Computed values

ZnSiN2 [P3m1], +1% biaxial strain in the (10-10) plane by PBEsol => V/N 10.6 Å^3/atom